crystal & space group & system & functional & remark & result & observed \\
\hline
Nb2CN & Imm2 & - & DFT-PBEsol & - & mean atomic volume 10.9 Å³ per atom & - \\
ZrCuSiP (100) surface & P4/nmm & 5.3 Å thick film & DFT-PBEsol & - & γ_surf 2.10 J/m^2 & - \\
B2 ScRu & Pm-3m & (110) surface, 6.7 Å film & DFT-PBEsol & - & work function 4.30 eV & - \\
BiSbTe3 & - & 2D form & LDA+SOC & - & EA 5.07 eV & - \\
bulk Janus 3R-MoSSe & - & - & DFT (LDA) & - & theoretical minimum direct band gap 1.670 eV & - \\
PtPd & I41/amd & - & rev-vdW-DF2 & - & theoretical band gap 0.00 eV & - \\
GaAlN2 & P3m1 & Mn_Al (site 2 of 3), 1/12 substitution & vdW-DF-C09 & - & total magnetization of the cell 4 Bohr magnetons; maximum spin magnetic moment on a single atom 3.530 Bohr magnetons & - \\
hexagonal MnNiGe & P63/mmc & Au substituting for Ni, 25% Au & PW91 & - & mean density of states in a window of roughly ±0.4 eV centred on EF 0.613 states/eV per atom; near-EF spin polarization -15.63 %; total magnetization of the cell 12.55 Bohr magnetons; maximum spin magnetic moment on a single atom 3.609 Bohr magnetons & - \\
GeSc2SeTe3 (100) surface & Imm2 & 8.7 Å thick film & DFT (LDA) & - & VBM depth below vacuum 5.04 eV & - \\
Sb2Ge3O9 & - & sheet & DFT (r2SCAN) & - & EA 1.99 eV & - \\
HfZrSi2 (100) surface & P21/m & 15.9 Å thick film & DFT-PBE & - & work function 3.56 eV & - \\
InAlPAs & P3m1 & (11-20) surface, 10.3 Å film & DFT-PBE & - & EA 3.95 eV & - \\
Sr2CuO3 & Immm & (100) surface, 3.6 Å film & BLYP & doubtful: it includes the strain energy of another functional's geometry & γ_surf 0.89 J/m^2 & - \\
face-centered cubic silver (001) surface & - & 16.2 Å thick film & SCC-DFTB (tight binding) & - & γ_surf 1.22 J/m^2 & Ag (Fm-3m): mean surface energy 1.14 J/m² (crystal-vapor) \\
TaW2C3 & P-6m2 & - & DFT-PBE & doubtful: it includes the strain energy of another functional's geometry & formation energy per atom -0.23 eV atom⁻¹ & - \\
rutile tin dioxide (100) surface & P42/mnm & 11.9 Å thick film & PW91 & doubtful: it includes the strain energy of another functional's geometry & γ_surf 1.08 J/m^2 & - \\